Calculated properties

According to r2SCAN+D3(BJ), HfTi2SnS8 (space group P3m1) (under 3 GPa pressure) has a harmonic mean of the directional hole effective masses of 0.741 mₑ.
According to r2SCAN, Ge3Si4C3 (space group Cm) (under 16 GPa pressure) (remark: doubtful: the k-mesh, or the interpolation on it, may be too coarse) has an a of 18.67 angstrom, a b lattice parameter of 3.068 angstrom, a unit-cell parameter c of 4.568 angstrom, a smallest first-neighbour distance of germanium of 1.916 angstrom and a maximum first-shell Ge–neighbour separation r_max of 2.409 angstrom.
At the r2SCAN level, TiO2 (space group I41/amd) shows a density of 1.816 g/cc, an average nearest-neighbour interatomic distance of 1.810 angstrom, an a of 5.913 angstrom, a unit-cell parameter c of 8.355 angstrom and a min. NN distance for Ti of 1.810 angstrom. As measured, it has a = 5.36, c = 9.53 Å (anatase, C-centred cell with 8 formula units). As measured, TiO2 (rutile, P42/mnm) has a density of 4.25 g/cm³ (synthetic).
At the HSE06 level, SrMnO3 (space group R-3c) (opposite spins on successive (0001) layers) shows a magnetic moment per atom of 0.00 μB/atom.